O3 adsorption on SH- and H-covered Ge(100)-2×1, one SH and one H per dimer, all SH on the same side of the row, coverage 0.78 per nm², intact; r2SCAN+rVV10 (remark: at best metastable, as a reacted form is lower in r2SCAN+rVV10; a bond of the surface opens); shortest bond from adsorbate O to surface Ge: 1.83 Å; d_min(H···O) for S-H···O hydrogen bonds donated by the surface: 2.27 Å; largest change in O-O bond length on adsorption: 0.227 Å